Calculated properties

amorphous In-Zn-O with In:Zn = 1:5, H atom (neighbours Zn at 1.82 Å (which has 3 O), In at 2.04 Å (5 O); nearest O at 2.69 and 2.75 Å) at an O vacancy holding one H (charge +1; as H on metal; the missing O was bonded to 2 In and 2 Zn; nearest metals Zn at 2.0 Å, In at 2.2 Å, Zn at 2.3 Å, In at 2.4 Å and In at 2.8 Å) / HSE06 on r2SCAN geometries (remark: such values missed their lab check, which had only other elements; a learned potential made the glass) / ²H quadrupole coupling constant C_Q 0.029 MHz / asymmetry parameter of the nuclear quadrupole interaction 0.64
In2O3 (amorphous), H atom (neighbours In at 1.75 Å (which has 3 O), In at 2.23 Å (6 O); nearest O at 2.38 and 2.46 Å) at interstitial H (charge -1; as H on metal; nearest metals In at 1.7 Å, In at 2.2 Å, In at 2.6 Å, In at 2.8 Å and In at 2.9 Å) / HSE06 on r2SCAN geometries (remark: such values missed their lab check, which had only other elements; a learned potential made the glass; usually not the lowest form at this charge) / ²H quadrupole coupling constant C_Q 0.063 MHz / asymmetry parameter of the nuclear quadrupole interaction 0.13
amorphous In-Ga-Zn oxide (In:Ga:Zn = 10:1:1), H atom (of a hydroxyl; nearest O at 0.979 and 1.93 Å; its O has In at 2.17 Å (which has 6 O), Ga at 2.28 Å (6 O), In at 2.35 Å (5 O)) at interstitial H (charge -1; as a hydroxyl; nearest metals In at 2.5 Å, In at 2.7 Å, In at 2.8 Å, Ga at 2.8 Å and Ga at 2.9 Å) / DFT-r2SCAN (remark: such values missed their lab check, which had only other elements; a learned potential made the glass; it may ionize in a larger cell; metals trap two of the electrons, and in HSE06 such forms are almost never as stable as charge +1) / ²H quadrupole coupling constant C_Q 0.253 MHz / asymmetry parameter of the nuclear quadrupole interaction 0.04
amorphous In-Ga-O with In:Ga = 1:5, H atom (of a hydroxyl; nearest O at 1.005 and 1.54 Å; its O has Ga at 1.91 Å (which has 4 O), Ga at 2.03 Å (5 O)) at interstitial H (charge -1; as a hydroxyl; nearest metals Ga at 2.5 Å, Ga at 2.5 Å, Ga at 2.6 Å, Ga at 2.6 Å and Ga at 2.9 Å) / HSE06 on r2SCAN geometries (remark: such values missed their lab check, which had only other elements; a learned potential made the glass; metals trap two of the electrons, and in HSE06 such forms are almost never as stable as charge +1; includes a lasting rearrangement of the glass) / ²H quadrupole coupling constant C_Q 0.176 MHz / asymmetry parameter of the nuclear quadrupole interaction 0.13
In-Ga-Zn oxide (amorphous, 5:1:3 metal atomic ratio), H atom (neighbours Zn at 1.77 Å (which has 3 O), In at 1.84 Å (5 O); nearest O at 2.33 and 2.55 Å) at an O vacancy holding one H (charge -1; as H on metal; the missing O was bonded to 4 In; nearest metals In at 1.7 Å, In at 1.8 Å, In at 2.2 Å, In at 2.4 Å and Zn at 3.2 Å) / DFT-r2SCAN (remark: such values missed their lab check, which had only other elements; a learned potential made the glass; it may ionize in a larger cell; metals trap two of the electrons, and in HSE06 such forms are almost never as stable as charge +1) / ²H quadrupole coupling constant C_Q 0.043 MHz / asymmetry parameter of the nuclear quadrupole interaction 0.51
amorphous Ga-Zn-O with Ga:Zn = 2:1, H atom (neighbours Ga at 1.58 Å (which has 4 O), Zn at 1.90 Å (3 O); nearest O at 2.49 and 2.65 Å) at interstitial H (charge -1; as H on metal; nearest metals Ga at 1.6 Å, Zn at 1.9 Å, Ga at 3.0 Å, Ga at 3.3 Å and Ga at 3.6 Å) / HSE06 on r2SCAN geometries (remark: such values missed their lab check, which had only other elements; a learned potential made the glass; usually not the lowest form at this charge; includes a lasting rearrangement of the glass) / ²H quadrupole coupling constant C_Q 0.064 MHz / asymmetry parameter of the nuclear quadrupole interaction 0.44
amorphous In-Zn-O with In:Zn = 1:3, H atom (of a hydroxyl; nearest O at 0.990 and 1.84 Å; its O has Zn at 2.02 Å (which has 4 O), Zn at 2.06 Å (4 O), In at 2.20 Å (5 O)) at interstitial H (charge +1; as a hydroxyl; nearest metals Zn at 2.4 Å, Zn at 2.4 Å, Zn at 2.6 Å, Zn at 2.6 Å and In at 2.6 Å) / DFT-r2SCAN (remark: such values missed their lab check, which had only other elements; a learned potential made the glass) / ²H quadrupole coupling constant C_Q 0.220 MHz / asymmetry parameter of the nuclear quadrupole interaction 0.05
In-Ga-Zn oxide (amorphous, 2:1:3 metal atomic ratio), H atom (neighbours Zn at 1.65 Å (which has 4 O), Zn at 1.68 Å (3 O); nearest O at 2.50 and 2.60 Å) at an O vacancy holding one H (charge -1; as H on metal; the missing O was bonded to 1 In and 3 Zn; nearest metals In at 1.6 Å, Zn at 2.0 Å, Zn at 2.0 Å, Zn at 2.2 Å and Zn at 3.1 Å) / LAK on r2SCAN geometries (remark: such values missed their lab check, which had only other elements; a learned potential made the glass; it may ionize in a larger cell; metals trap two of the electrons, and in HSE06 such forms are almost never as stable as charge +1; the sign means little, as η is near 1) / ²H quadrupole coupling constant C_Q 0.046 MHz / asymmetry parameter of the nuclear quadrupole interaction 0.97
In-Ga-Zn oxide (amorphous, 2:3:1 metal atomic ratio), H atom (neighbours In at 1.74 Å (which has 4 O); nearest O at 2.67 and 2.84 Å) at interstitial H (charge -1; as H on metal; nearest metals In at 1.7 Å, Zn at 2.7 Å, Zn at 2.9 Å, Ga at 3.3 Å and Ga at 3.8 Å) / DFT-r2SCAN (remark: such values missed their lab check, which had only other elements; a learned potential made the glass; usually not the lowest form at this charge; includes a lasting rearrangement of the glass) / ²H quadrupole coupling constant C_Q 0.058 MHz / asymmetry parameter of the nuclear quadrupole interaction 0.13
In-Ga-Zn oxide (amorphous, 4:1:1 metal atomic ratio), H atom (neighbours In at 1.75 Å (which has 4 O), In at 2.19 Å (3 O); nearest O at 2.45 and 2.54 Å) at an O vacancy holding one H (charge -1; as H on metal; the missing O was bonded to 4 In; nearest metals In at 1.6 Å, In at 2.0 Å, In at 2.3 Å, In at 2.7 Å and In at 3.8 Å) / LAK on r2SCAN geometries (remark: such values missed their lab check, which had only other elements; a learned potential made the glass; it may ionize in a larger cell; metals trap two of the electrons, and in HSE06 such forms are almost never as stable as charge +1) / ²H quadrupole coupling constant C_Q 0.065 MHz / asymmetry parameter of the nuclear quadrupole interaction 0.17
amorphous Ga-Zn-O with Ga:Zn = 1:5, H atom (neighbours Zn at 1.61 Å (which has 3 O), Zn at 1.67 Å (3 O); nearest O at 2.75 and 2.76 Å) at interstitial H (charge -1; as H on metal; nearest metals Zn at 1.6 Å, Zn at 1.7 Å, Ga at 3.3 Å, Zn at 3.4 Å and Zn at 3.5 Å) / DFT-r2SCAN (remark: such values missed their lab check, which had only other elements; a learned potential made the glass; usually not the lowest form at this charge; includes a lasting rearrangement of the glass) / ²H quadrupole coupling constant C_Q 0.068 MHz / asymmetry parameter of the nuclear quadrupole interaction 0.50
In-Ga-Zn oxide (amorphous, 2:1:1 metal atomic ratio), H atom (neighbours In at 1.77 Å (which has 4 O), In at 2.30 Å (4 O); nearest O at 2.49 and 2.51 Å) at an O vacancy with one H 2.6 Å away (charge -1; as H on metal; the missing O was bonded to 2 In and 2 Zn; the metals nearest to the vacant site are Zn at 1.6 Å, In at 1.9 Å, In at 2.1 Å, Zn at 2.5 Å and Zn at 3.5 Å) / LAK on r2SCAN geometries (remark: such values missed their lab check, which had only other elements; a learned potential made the glass; metals trap two of the electrons, and in HSE06 such forms are almost never as stable as charge +1) / ²H quadrupole coupling constant C_Q 0.065 MHz / asymmetry parameter of the nuclear quadrupole interaction 0.06